First-principles data

## Cr2Ru2C (space group P-3m1)
r2SCAN results
shear modulus: 145 GPa
Young's modulus: 361 GPa

## cesium germanium bromide (space group No. 38)
r2SCAN results
magnetic moment: 0.00 μB per atom